When InNbO3 (space group Fd-3m) is calculated with r2SCAN, the shear modulus of elasticity is 77 GPa and the tensile modulus is 193 GPa. When I41md TaAs (103) deposited on F-43m ZnSe (110) is calculated with r2SCAN+rVV10, the shortest distance across the interface is 2.45 angstrom and the interface dipole (ID) is 0.0790 eV. We ran r2SCAN+rVV10 on P42/mnm RuO2(100) on I-42d ZnSnSb2(110) (remark: this method failed a lab check: work of separation) and found that its ideal work of separation is 1.30 J/m². In the lab, Au on GaSb shows a Schottky barrier for electrons of 0.6 eV (n-type, I0/T vs 1/T) and a Schottky barrier for holes of 0.07 eV (interface Fermi level above valence band maximum). We ran r2SCAN with HSE06 band edges on Au on top of GaSb (110) (remark: this method failed a lab check: a barrier's change between two contacts on one III–V crystal; this method failed a lab check: a barrier's change between two nitrides or other such compounds on Si or Ge) and found that its n-type Schottky barrier height is 0.433 eV and its p-type Schottky barrier height is 0.105 eV. We ran r2SCAN+rVV10 on Pm-3m KZnF3 (100) deposited on P-4m2 CdZnTe2 (001) [zincblende (100)] and found that its ideal work of separation is 0.509 J/m², its shortest distance across the interface is 2.13 angstrom and its interface dipole (ID) is -0.443 eV. When Fm-3m NbN (100) deposited on P63/mmc WS2 (0001) is calculated with r2SCAN+rVV10 (remark: this method failed a lab check: work of separation), the ideal work of separation is 0.714 J/m². We ran r2SCAN+rVV10 on R-3 MgTiO3 (01-12) deposited on I-42m Cu2CdSnTe4 (101) and found that its ideal work of separation is 0.567 J/m², its shortest distance across the interface is 2.14 angstrom and its interface dipole (ID) is -1.04 eV. When Fm-3m Fe3Al (100) deposited on I41/amd YSi2 (001) is calculated with r2SCAN+rVV10, the ideal work of separation is 4.59 J/m², the shortest distance across the interface is 2.35 angstrom and the work function difference (Fe3Al minus YSi2) is -0.290 eV. We ran r2SCAN+rVV10 with HSE06 band edges on the Fd-3m ZnAl2S4 (110)/Fd-3m Ge (110) heterojunction and found that its VBO (ZnAl2S4 relative to Ge) is -1.51 eV and its CBO (ZnAl2S4 relative to Ge) is 1.23 eV. When Pnma PtSi (101) deposited on Fm-3m Cu (111), fit 2 is calculated with r2SCAN+rVV10, the ideal work of separation is 3.10 J/m², the shortest distance across the interface is 2.38 angstrom and the work function difference (PtSi minus Cu) is 0.150 eV. We ran r2SCAN+rVV10 on Im-3m Na (110) deposited on P63/mmc NbSe2 (0001) and found that its ideal work of separation is 1.47 J/m², its shortest distance across the interface is 2.67 angstrom and its work function difference (Na minus NbSe2) is -2.83 eV. When Fm-3m NbN (100) deposited on P6/mmm TaB2 (10-12) is calculated with r2SCAN+rVV10, the ideal work of separation is 4.00 J/m², the shortest distance across the interface is 2.10 angstrom and the work function difference (NbN minus TaB2) is -0.944 eV. When the P-31m CdAs2O6 (10-11)/F-43m GaAs (110) heterojunction is calculated with r2SCAN+rVV10 with HSE06 band edges, the VBO (CdAs2O6 relative to GaAs) is -2.73 eV and the CBO (CdAs2O6 relative to GaAs) is 0.184 eV. We ran r2SCAN+rVV10 on P63/mmc La (0001) deposited on Fm-3m CdF2 (111) (remark: this method failed a lab check: work of separation) and found that its ideal work of separation is 2.07 J/m². When the 2D heterostructure CF/WSe2 is calculated with r2SCAN+rVV10, the E_bind is 15.2 meV/Å^2 and the separation between the two sheets is 3.14 angstrom. We ran r2SCAN+rVV10 with HSE06 band edges on the F-43m AlP (110)/Pnma NaMgF3 (010) heterojunction, fit 2 and found that its VBO (AlP relative to NaMgF3) is 5.19 eV and its CBO (AlP relative to NaMgF3) is -2.15 eV. We ran r2SCAN+rVV10 on Ama2 Sr2SnS4 (100) deposited on F-43m TiNiSn (110) and found that its ideal work of separation is 1.79 J/m², its shortest distance across the interface is 2.17 angstrom and its interface dipole (ID) is -1.42 eV. We ran r2SCAN+rVV10 with HSE06 band edges on the I4/mmm Mn2Au (001)/Pmn21 Ag3AsS4 (110) interface (remark: this method failed a lab check: a barrier's change between two metals on one substrate) and found that its n-type Schottky barrier height is 0.956 eV and its p-type Schottky barrier height is 0.633 eV. We ran r2SCAN+rVV10 on P63/mmc Mg(0001) on P63/mmc V2AlC(0001) and found that its ideal work of separation is 2.71 J/m², its shortest distance across the interface is 2.68 angstrom and its work function difference (Mg minus V2AlC) is -1.02 eV. We ran r2SCAN+rVV10 with HSE06 band edges on the I4/mmm XeF2 (101)/Pn-3m Cu2O (110) heterojunction and found that its VBO (XeF2 relative to Cu2O) is -1.41 eV and its CBO (XeF2 relative to Cu2O) is 0.523 eV. We ran r2SCAN+rVV10 on P63/mmc Be (0001) deposited on Im-3m W (110) and found that its ideal work of separation is 4.83 J/m², its shortest distance across the interface is 2.30 angstrom and its work function difference (Be minus W) is 0.473 eV. When Ni (001) on a La2O3 (0001) substrate is calculated with r2SCAN+rVV10, the separation between the metal and substrate slabs is 1.70 angstrom. When the Fm-3m Ag (110)/Pbam Bi2Al4O9 (100) interface is calculated with r2SCAN+rVV10 with HSE06 band edges (remark: this method failed a lab check: a barrier's change between two metals on one substrate), the n-type Schottky barrier height is 1.25 eV and the p-type Schottky barrier height is 2.61 eV. We ran r2SCAN on T2-Ta5SiB2 (space group I4/mcm) and found that its bulk modulus is 257 GPa. We ran r2SCAN+rVV10 on Pm-3m NiAl (110) deposited on Cmc21 Sr2Nb2O7 (010) (remark: this method failed a lab check: work of separation) and found that its ideal work of separation is 1.20 J/m². When P4/nmm ZrS(001) on Pnma Ca2Si(100) is calculated with r2SCAN+rVV10 (remark: this method failed a lab check: work of separation), the ideal work of separation is 0.659 J/m². We ran r2SCAN+rVV10 on Pna21 BiInO3(110) on I4/mmm Sr2ZnN2(001) and found that its ideal work of separation is 1.10 J/m², its shortest distance across the interface is 2.16 angstrom and its interface dipole (ID) is 1.82 eV. We ran r2SCAN+rVV10 with HSE06 band edges on the C2/c CaAl4O7 (110)/C2/m Gd3BiO3 (20-1) heterojunction (remark: 4f levels left out) and found that its VBO (CaAl4O7 relative to Gd3BiO3) is -4.90 eV and its CBO (CaAl4O7 relative to Gd3BiO3) is 0.354 eV. We ran r2SCAN+rVV10 on Pm-3m RuAl (110) deposited on R-3 Mo3Te4 (10-11), fit 2 and found that its ideal work of separation is 1.72 J/m², its shortest distance across the interface is 2.44 angstrom and its work function difference (RuAl minus Mo3Te4) is -0.235 eV. When 1L PtS2/NbC (100) is calculated with r2SCAN+rVV10 with HSE06 band edges (remark: this method failed a lab check: a barrier's change between two contacts, against spectra), the n-type Schottky barrier height is 0.669 eV and the p-type Schottky barrier height is 1.98 eV. When P63/mmc Tc(0001) on P31c Si3N4(10-10) is calculated with r2SCAN+rVV10, the shortest distance across the interface is 1.99 angstrom and the interface dipole (ID) is -1.35 eV. We ran r2SCAN+rVV10 on Pnma La2TiO5(001) on P4mm BaTiO3(110) and found that its ideal work of separation is 1.63 J/m², its shortest distance across the interface is 1.91 angstrom and its interface dipole (ID) is -1.37 eV.